First-principles data

Formula & Case & Method & Result \\
\hline
ZB gallium arsenide & arsenic-beryllium pair (AsGa–BeGa), charge 0, spin 1/2, about Cs symmetry, nucleus: Be with 4 As at 2.27 to 2.29 Å, part of the defect, 6.31 Å from the atom with the most spin & PBEsol on HSE06 geometries & isotropic part of the beryllium-9 hyperfine coupling tensor -0.21 MHz; axial hyperfine constant (A∥ − a_iso)/2 of the ⁹Be nucleus -0.17 MHz; ⁹Be quadrupole coupling constant 0.17 MHz; integrated spin magnetization in the atom's Voronoi volume 0.012 electrons \\
4H-silicon carbide & beryllium-chlorine pair (BeSi–ClC), 4H polytype, charge 0, spin 1/2, on the hexagonal site of C and the quasi-cubic site of Si, about C1 symmetry, nucleus: Be with 3 C at 1.80 to 1.81 Å and 1 Cl at 2.23 Å, part of the defect, 3.89 Å from the atom with the most spin & HSE06 & isotropic part of the beryllium-9 hyperfine coupling tensor -0.01 MHz; axial hyperfine constant (A∥ − a_iso)/2 of the ⁹Be nucleus -0.10 MHz; ⁹Be quadrupole coupling constant 2.07 MHz; EFG asymmetry (V_xx − V_yy)/V_zz 0.08; integrated spin magnetization in the atom's Voronoi volume 0.003 electrons; atomic p spin population ρ_p (PAW sphere) 0.001 electrons \\